crystal	space group	method	K_0 [GPa]
Ti3O3N2	#63	r2SCAN+rVV10	202